Computed values

ordered Mg0.8Cd0.2S (100) in I-4m2, no. 119, outermost layer Mg4CdS5, subsurface Mg4CdS5 by r²SCAN => surface energy 0.6 J/m²
L12 Pt3Sn in Pm-3m, (100) surface, ending in half a plane of PtSn over 2 Pt by r²SCAN => surface energy 1.7 J/m²
Ag1 Al1 Mg2 S4 (101) in I-42m, no. 121, outermost layer a half layer of Ag, subsurface S by r²SCAN => surface energy 0.7 J/m²
barium monoferrite (BaFe2S4), (100) surface plane, outermost layer S, subsurface S and BaFe2 by r²SCAN => surface energy 0.2 J/m²
NbRuP in Pnma, (210) surface, ending in P over Nb by r²SCAN => surface energy 2.1 J/m²
Co3 Ni1 (110) in Pm-3m, no. 221, outermost layer a half layer of Co, subsurface CoNi by r²SCAN => surface energy 2.8 J/m²
Ag1 La1 Sr1 Te3 (011) in Cmcm, no. 63, outermost layer Ag, subsurface Te by r2SCAN+rVV10 => surface energy 0.5 J/m²
Au1 Pt4 U1 (110) in F-43m, no. 216, outermost layer a half layer of Pt, subsurface UPt2Au by r²SCAN => surface energy 1.7 J/m²
Fe1 La1 Si1 (001) in P4/nmm, no. 129, outermost layer La, subsurface Si by r²SCAN => surface energy 0.5 J/m²
Cd1 Nd1 Ni4 (100) in F-43m, no. 216, outermost layer a half layer of Cd, subsurface 2 Ni by r²SCAN => surface energy 1.7 J/m²
trirutile magnesium bismuthate (100), outermost layer 3 O, subsurface Bi2Mg by r²SCAN => surface energy 1.1 J/m²
calcium pyroniobate (110) in Cmc21, no. 36, outermost layer O, subsurface Nb and O by r²SCAN => surface energy 1.0 J/m²
Ni1 Pd1 Si2 (011) in P21/m, no. 11, outermost layer 2 Si, subsurface NiPd by r²SCAN => surface energy 1.4 J/m²
C4 Ni1 Sc3 (001) in Immm, no. 71, outermost layer Sc, subsurface 2 C by r²SCAN => surface energy 1.9 J/m²
B1 La1 N1 Ni1 (110) in P4/nmm, no. 129, outermost layer a half layer of Ni, subsurface LaBN by r²SCAN => surface energy 1.2 J/m²
Hg1 P2 (100) in Pna21, no. 33, outermost layer Hg, subsurface P by r²SCAN => surface energy 0.4 J/m²
La2IrO5 in I4/m, (210) surface, ending in LaO over IrO3 by r²SCAN => surface energy 1.3 J/m²
Zr4GeN2 in Cmcm, (001) surface, ending in half a plane of ZrGe over Zr by r²SCAN => surface energy 2.0 J/m²
Ca1 F6 Ge1 (01-12) in R-3, no. 148, outermost layer F, subsurface 2 F by r²SCAN => surface energy 0.4 J/m²
In2 O5 P1 (01-1) in P-1, no. 2, outermost layer O, subsurface O and In by r²SCAN => surface energy 1.1 J/m²
Y3In5 in Cmcm, (111) surface, ending in Y over Y and 2 In by r²SCAN => surface energy 0.9 J/m²
Ca1 Ge2 O5 (110) in P-1, no. 2, outermost layer 2 O, subsurface O by r²SCAN => surface energy 0.7 J/m²
Ba3 Ga2 O8 Zr1 (11-22) in P-3m1, no. 164, outermost layer Ga, subsurface BaO by r²SCAN => surface energy 0.9 J/m²
orthorhombic MnP in Pnma, (100) surface, ending in half a plane of Mn over P by r²SCAN => surface energy 1.8 J/m²